wurtzite aluminum nitride, Vac_N–Ga_Al pair, charge -2, spin 1/2, about Cs symmetry, nucleus: Al with 4 N at 1.86 to 1.90 Å, 5.25 Å from the atom with the most spin, mean of 2 alike / r2SCAN on HSE06 geometries (remark: the isotropic part lacks core polarization) / isotropic component of the aluminum-27 hyperfine interaction 27.8 MHz / ²⁷Al dipolar hyperfine coupling b (A∥ = a_iso + 2b) 1.69 MHz
alpha-alumina (space group R-3c), Ga_Al–C_O pair, charge -1, spin 1/2, about C1 symmetry, nucleus: Al with 5 O at 1.88 to 2.05 Å and 1 C at 1.89 Å, 1.89 Å from the atom with the most spin / r2SCAN on HSE06 geometries (remark: the isotropic part lacks core polarization) / isotropic component of the aluminum-27 hyperfine interaction -25.2 MHz / ²⁷Al dipolar hyperfine coupling b (A∥ = a_iso + 2b) 2.78 MHz